Simulation summary

We ran r²SCAN on the BiO$_2$(20-1) surface [C2/c, no. 15] (terminated by half a plane of Bi, with 2 O beneath) and found that its surface energy per unit area is 0.63 J m⁻².